Simulation summary

When Sb-substituted diamond (Fd-3m, Sb/(Sb+C) = 3.12%, Sb content 5.5×10²¹ cm⁻³) (neutral dopants in a periodic supercell, undoped r2SCAN lattice parameters, without SOC) is calculated with TASK on r²SCAN geometries (remark: not checked against measurements), the Ω$_{cell}$ × rms electron–dopant matrix element M$_{kk}$′ for k and k′ 1.25 Å⁻¹ apart at 0.34 eV from the band edge is 24 eV Å³.
When F-43m ZnSe containing 3.4×10²⁰ cm⁻³ of Al_Zn defects (1.56% of Zn sites) (neutral dopants in a periodic supercell, undoped r2SCAN lattice parameters, without SOC) is calculated with TASK on r²SCAN geometries (remark: not checked against measurements), the Ω$_{cell}$ × rms electron–dopant matrix element M$_{kk}$′ for k and k′ 0.48 Å⁻¹ apart at 0.94 eV from the band edge is 79 eV Å³.
We ran TASK on r²SCAN geometries on GaAs (F-43m) with Hf on 3.12% of the Ga sites (6.9×10²⁰ cm⁻³) (periodic array of neutral dopants, at the undoped r2SCAN lattice, no spin-orbit coupling) (remark: not checked against measurements) and found that its Ω$_{cell}$ × rms electron–dopant matrix element M$_{kk}$′ for k and k′ 0.96 Å⁻¹ apart at 0.42 eV from the band edge is 52 eV Å³.
When the 4H polytype of SiC (P6₃mc) with lead substituted for 2.78% of its carbon atoms (1.3×10²¹ dopants per cm³) (periodic neutral impurity centers of 3m symmetry, hexagonal site with a first shell of 4 Si, pristine r2SCAN lattice vectors, non-SOC calculation) is calculated with HSE06 on r²SCAN geometries (remark: not checked against measurements; another form is close in energy, and other methods may prefer it), the Ω$_{cell}$ × rms electron–dopant matrix element M$_{kk}$′ for k and k′ 0.79 Å⁻¹ apart at 0.40 eV from the band edge is 76 eV Å³.
When crystalline BP (F-43m) containing 3.12 C_B impurities per hundred B sites (1.3×10²¹ cm⁻³) (neutral dopants in a periodic supercell, undoped r2SCAN lattice parameters, without SOC) is calculated with r2SCAN (remark: not checked against measurements), the Ω$_{cell}$ × rms electron–dopant matrix element M$_{kk}$′ for k and k′ 0.69 Å⁻¹ apart at 0.04 eV from the band edge is 47 eV Å³.
When F-43m BAs containing 5.7×10²⁰ cm⁻³ of Sn_B defects (1.56% of B sites) (neutral dopants in a periodic supercell, undoped r2SCAN lattice parameters, without SOC) is calculated with TASK on r²SCAN geometries (remark: not checked against measurements), the Ω$_{cell}$ × rms electron–dopant matrix element M$_{kk}$′ for k and k′ 0.66 Å⁻¹ apart at 0.01 eV from the band edge is 4 eV Å³.
We ran HSE06 on r²SCAN geometries on Al_Zn-doped MgZnO$_{2}$ (Pmc21) at 12.5% site fraction, 2.6×10²¹ Al/cm³ (ordered alloy, neutral dopants in a periodic supercell, undoped r2SCAN lattice parameters, without SOC) (remark: not checked against measurements) and found that its Ω$_{cell}$ × rms electron–dopant matrix element M$_{kk}$′ for k and k′ 0.96 Å⁻¹ apart at 1.88 eV from the band edge is 19 eV Å³.
We ran TASK on r²SCAN geometries on InGaZnO4 (R3m) with B on 6.25% of the Zn sites (7.7×10²⁰ cm⁻³) (crystal with Ga and Zn in separate layers, periodic array of neutral dopants, at the undoped r2SCAN lattice, site symmetry m, no spin-orbit coupling) (remark: not checked against measurements; another form is close in energy, and other methods may prefer it) and found that its Ω$_{cell}$ × rms electron–dopant matrix element M$_{kk}$′ for k and k′ 0.60 Å⁻¹ apart at 1.09 eV from the band edge is 15 eV Å³.
When Ia-3 In$_{2}$O$_{3}$ with 4.8×10²⁰ S atoms/cm³ occupying 1.04% of the O positions (neutral dopants in a periodic supercell, undoped r2SCAN lattice parameters, without SOC) is calculated with LAK on r²SCAN geometries (remark: not checked against measurements), the Ω$_{cell}$ × rms electron–dopant matrix element M$_{kk}$′ for k and k′ 0.54 Å⁻¹ apart at 0.99 eV from the band edge is 24 eV Å³.
When Ia-3 In$_{2}$O$_{3}$ with 4.8×10²⁰ Ge atoms/cm³ occupying 1.56% of the In positions (ordered neutral dopants, site CN = 6 (O neighbors), undoped-host lattice (r2SCAN), site sym. -3, w/o SOC) is calculated with LAK on r²SCAN geometries (remark: not checked against measurements; another form is close in energy, and other methods may prefer it), the Ω$_{cell}$ × rms electron–dopant matrix element M$_{kk}$′ for k and k′ 0.54 Å⁻¹ apart at 0.99 eV from the band edge is 41 eV Å³.
We ran LAK on r²SCAN geometries on cubic SrTiO$_{3}$ (Pm-3m) containing 2.1×10²¹ cm⁻³ substitutional Si on Ti sites (12.5% site fraction) (neutral dopants in a periodic supercell, undoped r2SCAN lattice parameters, without SOC) (remark: not checked against measurements) and found that its Ω$_{cell}$ × rms electron–dopant matrix element M$_{kk}$′ for k and k′ 0.80 Å⁻¹ apart at 0.09 eV from the band edge is 43 eV Å³.
We ran r2SCAN on InGaZnO$_{4}$ (R3m) doped with scandium to 7.7×10²⁰ atoms/cm³ (6.25% of the zinc sites) (crystalline, separate Ga and Zn layers, periodic dopants (q = 0), undoped r2SCAN cell, w/o SOC) (remark: not checked against measurements) and found that its Ω$_{cell}$ × rms electron–dopant matrix element M$_{kk}$′ for k and k′ 0.60 Å⁻¹ apart at 1.09 eV from the band edge is 14 eV Å³.
We ran TASK on r²SCAN geometries on Sn-substituted diamond (Fd-3m, Sn/(Sn+C) = 1.56%, Sn content 2.8×10²¹ cm⁻³) (neutral dopants in a periodic supercell, undoped r2SCAN lattice parameters, without SOC) (remark: not checked against measurements) and found that its Ω$_{cell}$ × rms electron–dopant matrix element M$_{kk}$′ for k and k′ 0.88 Å⁻¹ apart at 0.00 eV from the band edge is 24 eV Å³.
When anatase TiO2 (I41/amd) with Cl on 3.12% of the O sites (1.8×10²¹ cm⁻³) (periodic array of neutral dopants, at the undoped r2SCAN lattice, site symmetry m, no spin-orbit coupling) is calculated with HSE06 on r²SCAN geometries (remark: not checked against measurements), the Ω$_{cell}$ × rms electron–dopant matrix element M$_{kk}$′ for k and k′ 0.66 Å⁻¹ apart at 0.12 eV from the band edge is 35 eV Å³.
We ran LAK on r²SCAN geometries on MgZnO$_{2}$ in space group Pmc2₁ with 3.12% Nb substitution on the Mg sublattice, 6.6×10²⁰ cm⁻³ (ordered alloy, neutral dopants in a periodic supercell, undoped r2SCAN lattice parameters, without SOC) (remark: not checked against measurements) and found that its Ω$_{cell}$ × rms electron–dopant matrix element M$_{kk}$′ for k and k′ 0.56 Å⁻¹ apart at 0.78 eV from the band edge is 63 eV Å³.
We ran r2SCAN on Be-substituted ZnO (P63mc, Zn-site dopant fraction 1.39%, dopant density 5.9×10²⁰ cm⁻³) (neutral dopants in a periodic supercell, undoped r2SCAN lattice parameters, without SOC) (remark: not checked against measurements) and found that its Ω$_{cell}$ × rms electron–dopant matrix element M$_{kk}$′ for k and k′ 0.40 Å⁻¹ apart at 0.54 eV from the band edge is 45 eV Å³.
We ran r2SCAN on Hf-substituted GaN (P63mc, Ga-site dopant fraction 1.39%, dopant density 6.1×10²⁰ cm⁻³) (neutral dopants in a periodic supercell, undoped r2SCAN lattice parameters, without SOC) (remark: not checked against measurements) and found that its Ω$_{cell}$ × rms electron–dopant matrix element M$_{kk}$′ for k and k′ 0.40 Å⁻¹ apart at 0.65 eV from the band edge is 45 eV Å³.
When cubic SrTiO$_{3}$ (Pm-3m) containing 1.0×10²¹ cm⁻³ substitutional Ge on Ti sites (6.25% site fraction) (neutral dopants in a periodic supercell, undoped r2SCAN lattice parameters, without SOC) is calculated with TASK on r²SCAN geometries (remark: not checked against measurements), the Ω$_{cell}$ × rms electron–dopant matrix element M$_{kk}$′ for k and k′ 0.80 Å⁻¹ apart at 0.09 eV from the band edge is 77 eV Å³.
We ran r2SCAN on β-Ga2O3 (C2/m) with Lu on 4.17% of the Ga sites (1.6×10²¹ cm⁻³) (periodic array of neutral dopants, site beside 6 O, at the undoped r2SCAN lattice, site symmetry m, no spin-orbit coupling) (remark: not checked against measurements) and found that its Ω$_{cell}$ × rms electron–dopant matrix element M$_{kk}$′ for k and k′ 0.67 Å⁻¹ apart at 1.21 eV from the band edge is 41 eV Å³.
When F-43m InSb containing 4.5×10²⁰ cm⁻³ of Tl_In defects (3.12% of In sites) (regular array of uncharged dopant atoms, r2SCAN+rVV10-optimized cell of the undoped host, spin-orbit effects omitted) is calculated with r2SCAN (remark: not checked against measurements), the Ω$_{cell}$ × rms electron–dopant matrix element M$_{kk}$′ for k and k′ 0.83 Å⁻¹ apart at 0.74 eV from the band edge is 67 eV Å³.
When cubic ZnS (F-43m) with Cl on 3.12% of the S sites (8.0×10²⁰ cm⁻³) (periodic array of neutral dopants, at the undoped r2SCAN lattice, no spin-orbit coupling) is calculated with r2SCAN (remark: not checked against measurements), the Ω$_{cell}$ × rms electron–dopant matrix element M$_{kk}$′ for k and k′ 0.58 Å⁻¹ apart at 1.17 eV from the band edge is 39 eV Å³.
When anatase TiO2 (I41/amd) with Si on 6.25% of the Ti sites (1.8×10²¹ cm⁻³) (periodic array of neutral dopants, at the undoped r2SCAN lattice, no spin-orbit coupling) is calculated with TASK on r²SCAN geometries (remark: not checked against measurements), the Ω$_{cell}$ × rms electron–dopant matrix element M$_{kk}$′ for k and k′ 0.66 Å⁻¹ apart at 0.12 eV from the band edge is 25 eV Å³.
We ran LAK on r²SCAN geometries on wurtzite CdSe (P63mc) with Al on 6.25% of the Cd sites (1.1×10²¹ cm⁻³) (periodic array of neutral dopants, at the undoped r2SCAN+rVV10 lattice, no spin-orbit coupling) (remark: not checked against measurements) and found that its Ω$_{cell}$ × rms electron–dopant matrix element M$_{kk}$′ for k and k′ 0.45 Å⁻¹ apart at 0.98 eV from the band edge is 100 eV Å³.
When F-43m InAs containing 2.8×10²⁰ cm⁻³ of Tl_In defects (1.56% of In sites) (regular array of uncharged dopant atoms, r2SCAN+rVV10-optimized cell of the undoped host, spin-orbit effects omitted) is calculated with LAK on r²SCAN geometries (remark: not checked against measurements), the Ω$_{cell}$ × rms electron–dopant matrix element M$_{kk}$′ for k and k′ 0.45 Å⁻¹ apart at 1.25 eV from the band edge is 80 eV Å³.
When cubic SrTiO3 (Pm-3m) with H on 2.08% of the O sites (1.0×10²¹ cm⁻³) (periodic array of neutral dopants, at the undoped r2SCAN lattice, no spin-orbit coupling) is calculated with TASK on r²SCAN geometries (remark: not checked against measurements), the Ω$_{cell}$ × rms electron–dopant matrix element M$_{kk}$′ for k and k′ 0.80 Å⁻¹ apart at 0.09 eV from the band edge is 2 eV Å³.
When crystalline GaAs (F-43m) containing 6.25 Sb_As impurities per hundred As sites (1.4×10²¹ cm⁻³) (neutral dopants in a periodic supercell, undoped r2SCAN lattice parameters, without SOC) is calculated with HSE06 on r²SCAN geometries (remark: not checked against measurements), the Ω$_{cell}$ × rms electron–dopant matrix element M$_{kk}$′ for k and k′ 1.11 Å⁻¹ apart at 0.41 eV from the band edge is 45 eV Å³.
When Zn$_{2}$SnO$_{4}$ (P$_{4122}$) with 6.25% of the Zn sites occupied by Al (1.5×10²¹ cm⁻³) (ordered neutral dopants, site CN = 6 (O neighbors), undoped-host lattice (r2SCAN), site sym. 2, w/o SOC) is calculated with LAK on r²SCAN geometries (remark: not checked against measurements), the Ω$_{cell}$ × rms electron–dopant matrix element M$_{kk}$′ for k and k′ 0.81 Å⁻¹ apart at 1.69 eV from the band edge is 10 eV Å³.
We ran HSE06 on r²SCAN geometries on α-Ga$_{2}$O$_{3}$ (R-3c) containing 2.6×10²¹ cm⁻³ substitutional Ta on Ga sites (6.25% site fraction) (neutral dopants in a periodic supercell, undoped r2SCAN lattice parameters, without SOC) (remark: not checked against measurements; dopant states pin the Fermi level, so the carrier count is an estimate) and found that its Ω$_{cell}$ × rms electron–dopant matrix element M$_{kk}$′ for k and k′ 0.86 Å⁻¹ apart at 1.91 eV from the band edge is 16 eV Å³.